Calculated properties

Cd2HgS2Se (P3m1), -0.8% equibiaxial strain in (0001) by PBE+D3(BJ) -> softest optical mode frequency at q = 0 (negative if unstable) 14.86 1/cm